Calculated properties

DFT (LDA) predicts that Sr2HfZrO6 (space group I4/m) (remark: doubtful: it includes the strain energy of another functional's geometry) has an E_form of -3.85 eV/atom.
PET-OMat-S (machine-learned potential) gives the InSn(010) surface (space group C2/m, #12) (11.3-Å-thick slab) an E_surf of 0.29 J/m².
DFT-PBE gives ordered Cd0.6Zn0.1Hg0.3Se0.2Te0.8 (space group C2, #5) (remark: doubtful: it relaxed to a cell whose proportions differ from the given one's by over 8%) an E_form of -0.39 eV/atom.
DFT-PBEsol predicts that rutile-type zirconia (space group P42/mnm, #136) has a lattice parameter a of 4.851 Å and a lattice parameter c of 3.240 Å.
PBE0@PBE gives an ultrathin sheet of ordered In0.5Ga0.5S0.5Se0.5 (space group R3m, #160) (3-layer slab) a theoretical direct band gap of 2.292 eV.
rSCAN predicts that the (100) surface of Pt2GeSi (space group Pmn21) (9.1 Å film) has a N(E) within ~0.2 eV of EF of 0.382 states/eV per atom.
HSE03 predicts that a neutral vacancy on the N sublattice (site 1 of 2) in beta-germanium nitride (space group P63/m, #176) (28-atom host supercell) has a theoretical widest DOS gap near the Fermi level EF of 1.084 eV and a theoretical energy separation between the highest filled and lowest empty states of 0.000 eV.
PET-MAD-S 1.6 (machine-learned potential) predicts that the PbSnSTe(100) surface (space group Pmmn, #59) (4.4-Å-thick slab) has an E_surf of 0.19 J/m².
rSCAN predicts that a neutral Sn-on-Ge antisite (next to 1 Ge and 3 Sn) in SnGe3 (space group P63mc) (32-atom cell, Ge-rich) (remark: doubtful: it includes the strain energy of another functional's geometry) has an E_f of 0.27 eV.
DFT-PBEsol gives the ordered TiSe0.5S0.5(100) surface (space group Imm2, #44) (6.6-Å-thick slab) an E_surf of 1.62 J/m².
DFT-PBEsol gives a neutral vacancy on the Si sublattice in Zr3Si3N8 (space group R3, #146) (28 atoms per supercell, pure elements as reference) an E_f of 6.68 eV.
DFT-PBEsol gives Cd2PbHg3S3Se3 (space group P31m, #157) (remark: doubtful: it includes the strain energy of another functional's geometry) an enthalpy of mixing ΔH_mix from the P3m1 end members CdHgSSe and PbHgSSe of -5.892 meV per atom.
AM05 predicts that In on the Sn site in SnSi5 (space group I-4m2, #119) (on 1 of 5 sublattice sites) has a theoretical energy separation between the highest filled and lowest empty states of 0.000 eV.
DFT-r2SCAN gives the (010) surface of Ta2O5 (tantalum pentoxide) (space group Cmmm, #65) (6.6-Å-thick slab) an E_vac − E_CBM of 3.50 eV. In experiments on Ta2O5 (phase not stated), the electron affinity is 3.3 eV.
DFT (LDA) gives Mg5Cd2Se7 (space group Immm) an E_form of -0.99 eV/atom.
r2SCAN+D3(BJ) predicts that Al2Ga4Se3S3 (space group Cm, #8) has an average distance from Al to its 4 nearest neighbors of 2.366 Å.
DFT-PBEsol predicts that the W2CO(11-20) surface (space group P3m1, #156) (4.4-Å-thick slab) has a mean NN distance of 1.967 Å, a slab thickness d between the centres of the outermost atoms of 3.377 Å and a minimum interatomic distance of 1.939 Å.
HSEsol predicts that the ordered Ga0.5Al0.5N(11-20) surface (space group R3m, #160) (9.4-Å-thick slab) has a theoretical band gap of 3.28 eV.
DFT-PBEsol predicts that the high-temperature LaIr2Si2(100) surface (8.4-Å-thick slab) has an E_surf of 1.72 J/m².
DFT (LDA) gives the Ti2HfCN2(010) surface (space group Imm2, #44) (6.5-Å-thick slab) (remark: doubtful: it includes the strain energy of another functional's geometry) an E_surf of 1.90 J/m².
DFT-PBE gives the (111) surface of W (tungsten) (space group Pm-3n, #223) (4.0-Å-thick slab) an E_vac − EF of 4.54 eV. When W (bcc, Im-3m) is measured, the work function is 4.47 eV (single crystal, (111) face, field emission retarding potential).
DFT-r2SCAN gives ordered Ta0.25Nb0.75P (space group C2, #5) a D_calc of 7.626 g cm⁻³, a mean NN distance of 2.535 Å, a lattice parameter a of 4.713 Å, a unit cell dimension b of 11.44 Å, a lattice parameter c of 4.714 Å and an interaxial angle β in the conventional cell of 90.08 degrees.
HSE06@PBE gives the 2H-aluminum phosphide(10-10) surface (6.7-Å-thick slab) a theoretical direct band gap of 2.934 eV. As measured, bulk AlP (zincblende, F-43m) has a smallest direct gap of 3.63 eV (at zone centre, extrapolated to 0 K).
DFT-PBE gives ordered Zn0.5Cd0.5Al2O4 (space group F-43m, #216) a polycrystalline longitudinal elastic wave velocity vl of 7.760 km s⁻¹, a polycrystalline transverse sound velocity of 4.081 km s⁻¹ and a ΘD (elastic) of 623.5 K.